Computed values

According to r2SCAN-D4/SMD//B3LYP-D4, aqueous-phase Zn–O bond scission by H₃PO₄ in the Zn(OH)(H₂O)₂–OGa(OH)₂(H₂O) cluster model of In-, Ga-, Zn- or Sn-based oxides (IGZO, ITO, etc.) (3 additional explicit waters, etchant concentration 1 mol/L, via initial coordination of the entering group to the metal) (remark: this method missed its lab check; the metal has fewer neighbors than in many solids, so may react far more easily than its film; the metal may hold too few waters; ωB97M-V's barriers on metals are below measured ones; forms with a further bridge, which can be much lower, were left out) has a Δ‡G at 25 °C (greatest increase from the reactants or any preceding local minimum) of 27.1 kJ mol⁻¹ and a log10 of the per-bond transition state theory rate in s⁻¹ at 25 °C in 1 M etchant of 8.0.
According to r²SCAN, cubic Ru (ruthenium) in Fm3̄m (under (111)[1̄1̄2] shear, all other stress components relaxed) (remark: past the first instability in r2SCAN) has a smallest ruthenium–ruthenium separation at maximum stress between atoms that were neighbours at zero strain of 2.49 Å and a length of the longest original Ru–Ru bond at the stress maximum of 2.93 Å.
According to transition-state theory on r2SCAN+rVV10 with RPBE's prefactor, a single Hf atom adsorbed at a close-packed step of Ni(100) (remark: this method missed its lab check on barriers; the adatom is metastable, as it's lower once it enters or rearranges the surface) has a Γ_hop per path for step descent at 25 °C of 6.7e-14 s⁻¹, a Γ_hop per path for step descent at 100 °C of 8.5e-09 s⁻¹, a Γ_hop per path for step descent at 250 °C of 0.0056 s⁻¹ and a Γ_hop per path for step descent at 400 °C of 9.5 s⁻¹.
At the r²SCAN level, Mn at the coincidence interface of Ir(111) with Ti(0001) (one solute atom per 1.02 nm², matched at 16:13 surface cells, rotated by 13.9°, Ti strained by 2.7% and 2.7%) (remark: not checked against measurements; an idealized interface, with no sites tried inside the Ti; the interface's composition is only metastable; a lower structure may exist; the conductor would break within itself first) shows a FS segregation energy on the Ti side of the fracture (reference: substitutional solute in bulk Ir, negative = bound) of 1.40 eV.
At the r2SCAN+rVV10 level, the reaction O-H* + ZnEt2 → O-ZnEt* + C2H6 (first ligand exchange) on α-cristobalite SiO2(101) with 2.4 OSiMe3 and 2.4 OH per nm² (1.63 nm² cell) (remark: not checked against measurements) shows a reactant adsorption energy (negative if bound) of -0.77 eV, a reaction energy after byproduct desorption, relative to the separated reactants of -1.42 eV, a ΔE (separated reactants → adsorbed products, before desorption) of -1.67 eV and an energy required to desorb the gaseous product of 0.25 eV.
At the LAK on r2SCAN geometries level, an O atom (bonded to 1 Ga and 2 Zn; 3.79 Å from the defect) at interstitial H (charge -1; as a hydroxyl; nearest metals Ga at 2.2 Å, Ga at 2.5 Å, Zn at 2.6 Å, Zn at 2.6 Å and Zn at 2.9 Å) in amorphous ternary oxide containing gallium and zinc in a mole ratio of 1 to 5 (remark: such values missed their lab check; a learned potential made the glass; it may ionize in a larger cell; metals trap two of the electrons, and in HSE06 such forms are almost never as stable as charge +1) shows a ¹⁷O QCC (C_Q) of -4.56 MHz.
At the r²SCAN level, a defect pair of Ba at the Hf position and interstitial H in m-hafnium oxide (total magnetic moment 1 μB for q = -2 and 0 μB for q = -3) (remark: one charge is never the lowest (negative U); the host also self-traps holes; such energies were too low in their lab check) shows a vertical transition energy for radiative hole capture, initial charge state -3 of 0.59 eV and a vertical optical transition energy for hole ionization at q = -2 of 3.56 eV.
At the ωB97M-V//r2SCAN+rVV10 level, the ligand transfer O* + SiF4 → O-SiF3* + F*, which hands F to a top Y atom (originally bonded to 5 O) on bare bixbyite Y2O3(111) (1.94 nm² cell) (remark: not checked against measurements; the ligand ends on another atom) shows a reaction energy ΔEr from the isolated reactants to the product of -2.94 eV.
At the r2SCAN on HSE06 geometries level, Pt on Si's site next to S on Si's site in diamond cubic Si in Fd-3m (charge -1, spin 1/2, about Cs symmetry, nucleus: Si with 4 Si at 2.36 to 2.37 Å, 5.96 Å from the atom with the most spin, mean of 2 alike) (remark: this charge is never the stable one) shows a local spin population from Voronoi analysis of 0.033 electrons.
According to r²SCAN, an O atom (bonded to 2 In and 1 Zn; 3.12 Å from the defect) at an O vacancy with one H 3.5 Å away (charge -1; as H on metal; the missing O was bonded to 1 In, 1 Ga and 1 Zn; the metals nearest to the vacant site are Zn at 1.7 Å, In at 1.9 Å, In at 2.4 Å, Zn at 3.3 Å and In at 3.4 Å) in amorphous In-Ga-Zn oxide (In:Ga:Zn = 2:1:2) (remark: not checked against measurements; a learned potential made the glass; it may ionize in a larger cell; metals trap two of the electrons, and in HSE06 such forms are almost never as stable as charge +1; without the cell's charged background, about 0.2 eV higher per unit of positive charge; with the core hole its sign may differ) has an initial-state contribution to the O 1s binding energy shift from the average over O atoms in the defect-free film of -0.67 eV and a change in the atom's initial-state O 1s binding energy on introducing the defect of -0.03 eV.
According to r²SCAN, C migration by the interstitial mechanism in Ta5N6 in P63/mcm (at rest C takes a site of N and pushes that atom out, at the highest saddle for diffusion within the (001) plane, C next to 2 N and 3 Ta) (remark: the real crystal is probably full of vacancies, unlike this ideal one; rough, from a coarse k-mesh) has a relaxation volume of 11.7 Å3.
According to a mean-field microkinetic model on optB88-vdW//rev-vdW-DF2 (worse than guessing on published processes), thermal ALD cycle [RhCl(PF₃)₂]2/purge/O₃/purge for Rh growth on Rh(100) (doses: 10 Pa for 2 s then 100 Pa for 10 s, with 5 s purges) (remark: this model missed its lab check; saturation is unsure, as dense layers rebuild the surface; no growth of Rh, with solid RhO2 favoured; that may be false, as this functional puts deposition too far uphill) has a net Rh deposition per ALD cycle at 100 °C of 0.00 atoms/nm², a net Rh deposition per ALD cycle at 200 °C of 0.00 atoms/nm² and a net Rh deposition per ALD cycle at 300 °C of 0.00 atoms/nm².
At the optB88-vdW//rev-vdW-DF2 level, the reaction C2H6* → C2H5* + H* on Al-terminated Ni2Al3(10-11) (remark: the same calculation in rev-vdW-DF2 missed its lab check) shows an activation barrier relative to the adsorbed reactant of 1.10 eV and an Ea,app (from the gas-phase reactant) of 0.83 eV.
According to r2SCAN on PBEsol geometries, titanium atoms randomly occupying iridium lattice sites in cubic Ir (iridium) in Fm3̄m (12.0 defects per 100 lattice sites) has a rough proportion of the projected density of states (PDOS) at the Fermi energy due to iridium of 92 % and a rough proportion of the projected density of states (PDOS) at the Fermi energy due to titanium of 8 %.
According to r2SCAN+rVV10, a surface Pt atom (bonded to H and 9 Pt; 0.1 Å above the adsorbate-free surface's top heavy atom; one of 3 alike) beside the adsorbed product of the step OMe* → H2C=O* + H* (earlier: OMe is adsorbed alone) on clean Pt(111) (0.94 nm⁻² coverage) (remark: the program warned about the relaxation's electronic state; the product may have lower forms) has an interatomic distance between bonded Pt and H atoms of 1.87 Å, a length of the shortest platinum–platinum bond of 2.73 Å and a maximum Pt–Pt bond length of 2.87 Å.
At the DFT-LDA level, Sn-substituted perovskite SrHfO₃ (2 Sn on Hf sites per 8 formula units) (single SQS cell, stress σ = 0, SG P21/m, pseudocubic setting with a ≤ b ≤ c) (remark: the same calculation in r2SCAN+rVV10 missed its lab check) shows a soft-mode frequency (E ∥ a) of 137 cm-1, a soft TO mode frequency for E ∥ b of 142 cm-1, a soft TO mode frequency for E ∥ c of 207 cm-1, an a-axis soft-mode contribution normalized to the a-axis ionic dielectric constant of 0.23, a soft-mode dielectric strength normalised to the sum over all polar phonons (E ∥ b) of 0.13 and a relative weight of the soft mode in the phonon part of the permittivity (E ∥ c) of 0.18.